First-principles data

copper [Fm-3m, No. 225], A-type step on the (111) surface, non-reconstructed, one atomic layer in height by RPBE on rescaled PBEsol geometries (remark: the same calculation in r2SCAN+rVV10 missed its lab check) -> step-edge energy per unit length normalised by that of the close-packed B-type edge (triangular microfacet) 1.09, isolated-step energy per unit length (extrapolated from terrace widths of 5.8 to 12.4 Å) 90.4 meV/Å
iridium [Fm-3m, No. 225], [010] step on the (100) surface, non-reconstructed, one atomic layer in height by DFT-PBEsol (remark: the same calculation in r2SCAN+rVV10 missed its lab check; not converged with the slab's thickness or the k-mesh) -> step energy anisotropy β(this step)/β(step ∥ [011]) 1.77
Mo [Im-3m], step along [1-10] on the (110) surface, unreconstructed, one layer high by r²SCAN+rVV10 on rescaled PBEsol geometries (remark: this method missed its lab check) -> step energy anisotropy β(this step)/β(step ∥ [1-11]) 1.09, isolated-step energy per unit length (extrapolated from terrace widths of 4.7 to 14.1 Å) 196.0 meV/Å